First-principles data

Q: What does r2SCAN+D3(BJ) give for SrSnSeO6 [P312, no. 149] (remark: without LO-TO splitting)?
A: The highest zone-center phonon is 687 cm⁻¹.

Q: What does DFT-PBEsol give for Y2Mn3NiGe4 [C222]?
A: The calculated band gap is 0.00 eV.

Q: What does PBEsol+DMFT give for AgMn2GaSe4 [I-42m] (on the lattice of AgCd2GaSe4)?
A: The calculated band gap is 1.48 eV.

Q: What does r2SCAN+D3(BJ)-ATM give for Rb2Li2ZnCdSe4 [C222] (on the lattice of Rb2Li2MgZnSe4)?
A: The static dielectric constant is 9.1.